Computed values

crystal  space group  system  method  remark  result
m-hafnium oxide  -  H_{i}-La_{Hf} associate, M_tot = 0 μ_B at q = 0, M_tot = 1 μ_B at q = -1  HSE06 + one-dimensional multiphonon theory  one charge is never the lowest (negative U); from an extrapolated curve; such values missed their lab check badly, and real capture can be far faster  direct non-radiative multiphonon capture cross-section for electrons at room temperature, defect initially in charge state 0 6.2e-16 cm²; direct non-radiative multiphonon capture cross-section for electrons at 150 K, defect initially in charge state 0 9.8e-17 cm²; direct non-radiative multiphonon capture cross-section for electrons at 450 K, defect initially in charge state 0 1.6e-15 cm²; C_n (300 K, direct multiphonon capture, defect charge q = 0 before capture) 5.8e-09 cm³/s; thermal activation energy of σ_n near 300 K, electron capture at q = 0 0.07 eV
hexagonal gallium nitride  -  point defect Ga_{N}, M_tot = 1 μ_B at q = -1, M_tot = 0 μ_B at q = -2  DD-r2SCAN + one-dimensional multiphonon theory with HSE06 coupling  the carrier changes its orbital on the way; other routes probably dominate; such values missed their lab check badly, and real capture can be far faster  direct non-radiative multiphonon capture cross-section for electrons at room temperature, defect initially in charge state -1 3.2e-20 cm²
α-Al2O3  R-3c  Ir on Al's site, net spin 2 μB at charge +2 and 1 μB at charge +1  HISS + one-dimensional multiphonon theory with HSE06 coupling  from an extrapolated curve; such values missed their lab check badly, and real capture can be far faster  direct nonradiative multiphonon hole capture cross section at room temperature, initial charge state +1 1.5e-19 cm²
α-quartz silica  -  point defect Au_{Si}, M_tot = 1 μ_B at q = 0, M_tot = 0 μ_B at q = -1  r2SCAN + one-dimensional multiphonon theory with HSE06 coupling  from an extrapolated curve; other routes probably dominate; depends on where the coupling is taken; such values missed their lab check badly, and real capture can be far faster  direct nonradiative multiphonon hole capture cross section at room temperature, initial charge state -1 3.2e-15 cm²
zincblende indium phosphide  -  point defect V_{P}, M_tot = 1 μ_B at q = 0, M_tot = 0 μ_B at q = -1  r2SCAN + one-dimensional multiphonon theory with HSE06 coupling  one charge is never the lowest (negative U); from an extrapolated curve; other routes probably dominate; such values missed their lab check badly, and real capture can be far faster  direct nonradiative multiphonon hole capture cross section at room temperature, initial charge state -1 2.8e-16 cm²
diamond cubic silicon  Fd-3m, #227  Ni_{i}-S_{Si} associate, M_tot = 0 μ_B at q = +2, M_tot = 1 μ_B at q = +1  r2SCAN + one-dimensional multiphonon theory with HSE06 coupling  other routes probably dominate; such values missed their lab check badly, and real capture can be far faster  direct nonradiative multiphonon hole capture cross section at room temperature, initial charge state +1 1.2e-16 cm²
4H-silicon carbide  P63mc, #186  point defect W_{i}, M_tot = 0 μ_B at q = +2, M_tot = 1 μ_B at q = +1  HSE06 + one-dimensional multiphonon theory  depends on where the coupling is taken; such values missed their lab check badly, and real capture can be far faster  direct nonradiative multiphonon hole capture cross section at room temperature, initial charge state +1 2e-21 cm²; direct nonradiative multiphonon hole capture cross section at T = 150 K, initial charge state +1 2.4e-22 cm²; direct nonradiative multiphonon hole capture cross section at T = 450 K, initial charge state +1 7.2e-21 cm²; C_p (300 K, direct multiphonon capture, defect charge q = +1 before capture) 1.9e-14 cm³/s; E_a of the hole-capture cross-section σ_p(T) around 300 K (initial charge state q = +1) 0.08 eV
InGaZnO4 (IGZO)  P2/m, #10  point defect Ag_{Ga}, ordered cation arrangement, net magnetization 1 μB (q = +1), 0 μB (q = 0)  DD-r2SCAN + one-dimensional multiphonon theory with HSE06 coupling  other routes probably dominate; such values missed their lab check badly, and real capture can be far faster  direct nonradiative multiphonon hole capture cross section at room temperature, initial charge state 0 1e-16 cm²